DFT results

compound & space group & theory & result \\
\hline
Ti$_{2}$Pd$_{4}$Au$_{3}$ & C2/m & DFT (r2SCAN) & states at the Fermi level per eV per atom of its element (Ti 3d) 1.16; states at the Fermi level per eV per atom of its element (Pd 4d) 0.20; states at the Fermi level per eV per atom of its element (Au 5d) 0.090 \\
CsNaTcCl$_{6}$ & P$\bar{3}$1c & hybrid DFT (HSE06) & theoretical band gap 3.41 eV \\
MnAlTe$_{4}$ & P2/m & r2SCAN+rVV10 & formation energy -0.35 eV per atom \\
Pb$_{2}$YNpO$_{6}$ & P2$_{1}$/c & r2SCAN+U & volume 15.8 Å³ per atom \\
Nb3C2 & P-3m1 & DFT (r2SCAN) & states at the Fermi level 0.35 per eV per atom \\
BaSr$_{2}$WN$_{4}$ & Pbca & DFT (r2SCAN) & electron mass (along a) 0.90 m_e; electron mass (along c) 1.4 m_e; electron mass (along b) 5.1 m_e \\
K$_{2}$Co(HPO$_{3}$)$_{2}$·2H$_{2}$O & C2/m & r2SCAN+U & elastic constant (C11) 60.4 GPa; elastic constant (C12) 21.0 GPa; elastic constant (C13) 19.6 GPa; elastic constant (C22) 105 GPa; elastic constant (C23) 11.6 GPa; elastic constant (C33) 46.6 GPa \\
Rb$_{2}$CeBr$_{8}$ & C2/m & DFT (r2SCAN) & r2SCAN gap without the coupling 1.00 eV \\